DFT results

tetragonal NiZnP (101) [P4/nmm], spin-paired calculation / r2SCAN / work function: 4.0 eV
rhombohedral NaCa4B3N6 [R-3m] / r2SCAN / enthalpy of formation: -1.3 eV per atom
monoclinic Rb4V2O7 [C2/m] / r2SCAN / enthalpy of formation: -2.5 eV per atom
tetragonal Ba2GeN2 [P42/mbc] / r2SCAN / magnetic moment: 0.0 μ_B/atom
orthorhombic Y2Ru2Sn (011) [Immm] / r2SCAN / surface formation energy: 1.4 J m⁻²
monoclinic Hf3Ti3C2N3 [P21/m] / r2SCAN / enthalpy of formation: -1.5 eV per atom
pyrochlore Gd2Ge2O7 / r2SCAN / maximum on-site magnetic moment: 6.80 μB / volume magnetization μ_0M: 0.00 T / FM stabilisation energy against the most favourable competing order: -4 meV per magnetic atom
tetragonal Mo16Ru19Ir18Zn27 [P-4m2] / r2SCAN / V/N: 14 Å^3/atom
monoclinic BiSbTe4 [P2/m] / r²SCAN+rVV10 / enthalpy of formation: -0.1 eV per atom
tetragonal Ba8Ag2As2Se3S [P-4m2] / r2SCAN / enthalpy of formation: -1.6 eV per atom
cubic Ac3O4 [I-43d] / r2SCAN / density: 10.29 g cm⁻³ / energy above the convex hull of competing phases: 274 meV/atom / atomization energy per atom: 6.29 eV per atom / density of states at the Fermi level: 0.63 per eV per atom
monoclinic Co2Pt [C2/m] / r2SCAN / maximum on-site magnetic moment: 2.05 μB / volume magnetization μ_0M: 1.27 T / Fermi-level spin polarization magnitude: 52 % / FM stabilisation energy against the most favourable competing order: 21 meV per magnetic atom
hexagonal Ga2Nb5N4 [P-6m2], spin-paired calculation / r2SCAN / enthalpy of formation: -1.0 eV per atom
orthorhombic LuCoGeO5 (211) [Pbam], spin-paired calculation / r2SCAN / surface formation energy: 1.7 J m⁻²
orthorhombic Ti4ZnN2 (023) [Cmcm] / r2SCAN / surface formation energy: 2.2 J m⁻²
orthorhombic HgCd2F6 [Immm] / DD-RSH-CAM with spin-orbit coupling / calculated bandgap: 6.7 eV
monoclinic MnAl2O5 (10-1) [Cc] / r2SCAN / surface formation energy: 1.7 J m⁻²
triclinic Tl2Ti4O9 [P-1] / r²SCAN+rVV10 / energy above the convex hull of competing phases: 2 meV/atom
hexagonal GeSb2Te4 [R-3m] / r²SCAN+D4 / rigidity modulus: 22.6 GPa / elastic modulus: 54.5 GPa
tetragonal BaYO2 [P4/nmm] / a learned potential, on a structure that the potential relaxed and DFT didn't / mean atomic volume of the structure optimised with a machine-learned potential and not with DFT: 19.27 Å^3/atom / ΔE_f with both energy and relaxation from an ML potential instead of DFT: -2.937 eV per atom / MLIP energy above competing phases (MLIP-relaxed structure, no DFT relaxation): 308 meV/atom
tetragonal V4Re [I4/m] / r2SCAN / V/N: 13 Å^3/atom
Mn2CoSn3 [Cmmm] / r2SCAN / V/N: 19 Å^3/atom
CdCl2 [R-3m] / r²SCAN0 / enthalpy of formation: -1.4 eV per atom; vs measured: formation enthalpy = -389 kJ/mol, or -1.34 eV/atom (C19, 298 K)
triclinic Ag8Al6RhHfF32 [P-1] / r2SCAN / rigidity modulus: 23 GPa / elastic modulus: 59 GPa